## amorphous HfO$_{2}$ bearing 6.7 fluorine atoms per square nanometer, C atom (bonded to 3 H and In; C-In 2.19 Å) of intact adsorbed InMe3, 0.84 nm⁻² coverage
r²SCAN ΔSCF on r²SCAN+rVV10 geometries results
remark: not checked against measurements; one small patch, and a learned potential made the glass; the surface is metastable, as it has a lower form
C 1s BE shift relative to C coordinated to 3 H and one In in trimethylindium (TMI) vapor: -0.18 eV
initial-state effect on the C 1s CLBE shift, referenced to C bonded to 3 H and In in InMe3 vapor: 1.03 eV
relaxation contribution to the C 1s BE shift relative to C bonded to 3 H and In in the free InMe3 molecule: -1.21 eV